When triclinic C5H11NO5S in No. 2 is calculated with r2SCAN+rVV10 shifted to the HSE06 gap, the RI at 589 nm (vibration direction 5° from a) is 1.57, the refractive index at 589 nm in a direction 54° from the b axis is 1.59 and the RI at 589 nm (28° from the c axis) is 1.63.

We ran r2SCAN+rVV10 shifted to the HSE06 gap on orthorhombic Br7 Ta3 in No. 64 and found that its n_a(589 nm) is 4.86, its refractive index n_b at 589 nm is 2.96 and its n (E ∥ c, λ = 589 nm) is 1.84.